PBEsol, harmonic run on sodium magnesium trifluoride in #221, element: Na finished: lowest non-acoustic phonon frequency at Γ using the PBEsol functional (negative values denote imaginary modes) = -50 cm-1, PBEsol wavenumber of the highest mode at q = 0 with no LO-TO correction = 539 cm-1, min ωph(q) over cell-doubling q (PBEsol, < 0 if imaginary) = -123 cm-1, most negative phonon frequency (PBEsol, 0 if no imaginary modes) = -123 cm-1, maximum phonon frequency (PBEsol) = 624 cm-1, octahedral tilt mode frequency (PBEsol, negative if imaginary) = -123 cm-1
PBEsol, harmonic run on ZnSm₂Ge₂ in #127, element: Zn finished: lowest non-acoustic phonon frequency at Γ using the PBEsol functional (negative values denote imaginary modes) = 38 cm-1, PBEsol wavenumber of the highest mode at q = 0 with no LO-TO correction = 238 cm-1, min ωph(q) over cell-doubling q (PBEsol, < 0 if imaginary) = 37 cm-1, most negative phonon frequency (PBEsol, 0 if no imaginary modes) = 0 cm-1, maximum phonon frequency (PBEsol) = 238 cm-1, average phonon wavenumber in GGA-PBEsol = 126 cm-1
PBEsol, harmonic run on InZnMg₂ in #225 finished: lowest non-acoustic phonon frequency at Γ using the PBEsol functional (negative values denote imaginary modes) = 83 cm-1, PBEsol wavenumber of the highest mode at q = 0 with no LO-TO correction = 194 cm-1, min ωph(q) over cell-doubling q (PBEsol, < 0 if imaginary) = -40 cm-1, largest imaginary phonon frequency (PBEsol, given as negative, 0 if none) = -40 cm-1, maximum phonon frequency (PBEsol) = 230 cm-1
PBEsol, harmonic run on ScC₂O₃ in #12 finished: lowest non-acoustic phonon frequency at Γ using the PBEsol functional (negative values denote imaginary modes) = 74 cm-1, PBEsol wavenumber of the highest mode at q = 0 with no LO-TO correction = 1845 cm-1, min ωph(q) over cell-doubling q (PBEsol, < 0 if imaginary) = -22 cm-1, most negative phonon frequency (PBEsol, 0 if no imaginary modes) = -22 cm-1, maximum phonon frequency (PBEsol) = 1847 cm-1